When C10H12Br6N4O [Fdd2] is calculated with r²SCAN+rVV10, the nearest-neighbour H–O distance is 0.99 Å, the nearest-neighbour H–N distance is 1.03 Å, the nearest-neighbour C–H distance is 1.08 Å, the nearest-neighbour C–N distance is 1.32 Å, the shortest C–C distance is 1.39 Å and the nearest-neighbour C–Br distance is 1.90 Å. When TiLiCs2Cl6 [Immm] is calculated with HSE06 hybrid DFT, the calculated Eg is 2.6 eV. We ran r2SCAN meta-GGA on Co2Ti3Zr [Cmcm] and found that its Curie–Weiss θ is 63 K. When In2HgY [P4/mmm] is calculated with r2SCAN meta-GGA, the number of electrons in occupied 4d states per Y atom is 2.4, the Y 4d-band center vs. EF (occupied states) is -2.10 eV, the number of electrons in occupied 5d states per Hg atom is 9.9, the Hg 5d-band center vs. EF (occupied states) is -7.71 eV, the number of electrons in occupied 5s states per In atom is 1.2 and the In 5s-band center vs. EF (occupied states) is -5.55 eV.